Calculations on Sn migration by the vacancy mechanism in monoclinic HfO2 (P21/c) (path: the lowest for long-range travel along one line, on Hf's site, paired with a vacancy of Hf, charge -4) with r2SCAN meta-GGA (remark: a rival form or path lies close; not checked against measurements) yield an E_m(ΔV/V_0 = -1.5%, hydrostatic strain) of 2.837 eV, an E_m(ΔV/V_0 = +1.5%, hydrostatic strain) of 2.875 eV, a migration energy at -2% biaxial strain in the (001) plane of 3.383 eV, a migration energy at +2% biaxial strain in the (001) plane of 2.356 eV, an E_m under [100] uniaxial stress at -1% strain of 2.960 eV and an E_m under [100] uniaxial stress at +1% strain of 2.737 eV.
With r2SCAN meta-GGA, we obtain for Zn hopping between interstitial positions in 4H-silicon carbide (P6₃mc, hexagonal) (path: the lowest for long-range travel within one plane, charge +2) (remark: a rival form or path lies close; not checked against measurements) an E_m(ΔV/V_0 = -1.5%, hydrostatic strain) of 1.362 eV, an E_m(ΔV/V_0 = +1.5%, hydrostatic strain) of 1.313 eV, a migration energy at -2% biaxial strain in the (001) plane of 1.139 eV, a migration energy at +2% biaxial strain in the (001) plane of 1.510 eV, a diffusion barrier for the most favourable orientation under uniaxial [100] loading, strain -1% of 1.270 eV and a diffusion barrier for the most favourable orientation under uniaxial [100] loading, strain +1% of 1.356 eV.
With r2SCAN meta-GGA, we obtain for vacancy-mediated Al diffusion on the Si sublattice in silicon (path: the lowest for long-range travel, charge 0) (remark: this method missed its lab check) an E_m(ΔV/V_0 = -1.5%, hydrostatic strain) of 1.573 eV, an E_m(ΔV/V_0 = +1.5%, hydrostatic strain) of 1.528 eV, a lowest migration barrier over all orientations under -2% biaxial strain in the (001) plane of 1.551 eV, a lowest migration barrier over all orientations under +2% biaxial strain in the (001) plane of 1.503 eV, a diffusion barrier for the most favourable orientation under uniaxial [110] loading, strain -1% of 1.546 eV and a diffusion barrier for the most favourable orientation under uniaxial [110] loading, strain +1% of 1.541 eV.
Calculations on vacancy-mediated W diffusion on the Co sublattice in CaF2-type cobalt disilicide (path: the lowest for long-range travel) with DFT (PBEsol) (remark: not checked against measurements) yield an E_m(ΔV/V_0 = -1.5%, hydrostatic strain) of 2.668 eV, an E_m(ΔV/V_0 = +1.5%, hydrostatic strain) of 2.488 eV, a lowest migration barrier over all orientations under -2% biaxial strain in the (001) plane of 2.462 eV, a lowest migration barrier over all orientations under +2% biaxial strain in the (001) plane of 2.410 eV, a diffusion barrier for the most favourable orientation under uniaxial [100] loading, strain -1% of 2.561 eV and a diffusion barrier for the most favourable orientation under uniaxial [100] loading, strain +1% of 2.497 eV.
With r2SCAN meta-GGA, we obtain for H hopping between interstitial positions in wurtzite beryllium oxide (path: the lowest for long-range travel within one plane, charge -1) (remark: not checked against measurements) an E_m(ΔV/V_0 = -1.5%, hydrostatic strain) of 1.454 eV, an E_m(ΔV/V_0 = +1.5%, hydrostatic strain) of 1.300 eV, a migration energy at -2% biaxial strain in the (001) plane of 1.380 eV, a migration energy at +2% biaxial strain in the (001) plane of 1.370 eV, a diffusion barrier for the most favourable orientation under uniaxial [100] loading, strain -1% of 1.375 eV and a diffusion barrier for the most favourable orientation under uniaxial [100] loading, strain +1% of 1.375 eV.
With r2SCAN meta-GGA, we obtain for Pd hopping between interstitial positions in monoclinic gallium(III) oxide (path: the lowest for long-range travel along one line, charge +2) (remark: a rival form or path lies close; a doubtful electronic state; not checked against measurements) an E_m(ΔV/V_0 = -1.5%, hydrostatic strain) of 1.141 eV, an E_m(ΔV/V_0 = +1.5%, hydrostatic strain) of 1.043 eV, a migration energy at -2% biaxial strain in the (001) plane of 1.296 eV, a migration energy at +2% biaxial strain in the (001) plane of 0.882 eV, an E_m under [100] uniaxial stress at -1% strain of 1.150 eV and an E_m under [100] uniaxial stress at +1% strain of 1.031 eV.